compound	space group	case	theory	dNN(Er–Te) at q = +1 [Å]	Er displacement from the ideal lattice site, charge state +1 [Å]
alpha-germanium(II) telluride	R3m	Er on the Ge site	r2SCAN+rVV10	3.02	0.37